Computed values

GaNb6Ta (Pm-3)
functional: DFT (r2SCAN)
per-atom electron population of the occupied Ta(5d) states: 3.8
occupied Ta 5d band center relative to the Fermi level: -1.87 eV
per-atom electron population of the occupied Nb(4d) states: 4.2
occupied Nb 4d band center relative to the Fermi level: -1.79 eV
per-atom electron population of the occupied Ga(4s) states: 1.1
occupied Ga 4s band center relative to the Fermi level: -6.89 eV